Calculated properties

rev-vdW-DF2 gives Ge3P4 in Fd-3m, No. 227 a density of states within about 0.4 eV of the Fermi level of 0.519 states/eV per atom.

r2SCAN gives Au4Ti in I4/m, No. 87 (+0.75% uniaxial deformation along [100]) a lowest optical phonon at the zone centre (negative if imaginary) of 64.75 cm⁻¹.

MACE-MPA-0 (machine-learned potential) predicts that NaAsTi2O6 in C2/m has a shear modulus (Hill average) of 35.12 GPa, a Young's modulus (Hill average) of 90.21 GPa, a Poisson's ratio (Hill average) of 0.284, a longitudinal speed of sound in a polycrystal of 5.872 km/s, a transverse speed of sound in a polycrystal of 3.224 km/s and an elastic Debye temperature of 441.5 K.

BEEF-vdW predicts that LiAu3 in P4/mmm, No. 123 has an energy of formation of -0.27 eV/atom.

optB88-vdW gives PtMo in P-6m2, No. 187 (lattice fixed to that of MoRu) a density of states within about 0.2 eV of the Fermi level of 0.733 states/eV per atom, a mean Fermi velocity of 5.918 10⁵ m/s, a Drude plasma energy (mean over directions) of 7.324 eV, a Drude plasma energy (in the basal plane) of 7.510 eV, a Drude plasma energy (along c) of 6.939 eV and a resistivity times mean free path, ρλ (mean over directions) of 6.113 10⁻¹⁶ Ω m².

MACE-MPA-0 (machine-learned potential) gives GaZnAsS in R3m, No. 160 (ε_biax = +2.25% in the (0001) plane) an energy relative to the unstrained cell of 9.644 meV/atom and a mean in-plane stress, positive in tension of 3.002 GPa.

PET-OMAD-S (machine-learned potential) gives Ag5Sr in F-43m, No. 216 a lowest optical phonon at the zone centre (negative if imaginary) of 52.92 cm⁻¹.

MACE-MPA-0 (machine-learned potential) gives MgCaPt2Al2 in P-3m1 (remark: without LO-TO splitting) a top optical phonon of 320 cm-1.

SevenNet-l3i5 (machine-learned potential) predicts that Bi2AsS2 in C2/m, No. 12 has an energy of formation of -0.21 eV/atom.

vdW-DF predicts that WTa4C2N3 in P3m1, No. 156 has a density of states within about 0.2 eV of the Fermi level of 0.288 states/eV per atom.

rVV10 predicts that B2BrI5 in Pm (at 4 GPa) has a volume of 29.5 Å³/atom.

r2SCAN+rVV10 gives WTe2O8 in P-3m1, No. 164 an energy of formation of -1.15 eV/atom.

HSE06 gives IrPdCuAl in F-43m (+1% uniaxial strain along [110], other dimensions held) (remark: without LO-TO splitting) a top optical phonon of 292 cm-1.

WC predicts that Al2GaPAs2 in I-4m2, No. 119 (+1% uniaxial deformation along [001]) has a calculated band gap of 1.25 eV.

PBEsol predicts that Cu3LiO2 in P2, No. 3 (remark: doubtful) has a static permittivity of 16.9.

PET-MAD-S 1.6 (machine-learned potential) gives AgPd2W in P4/mmm, No. 123 (remark: without LO-TO splitting) a top optical phonon of 216 cm-1.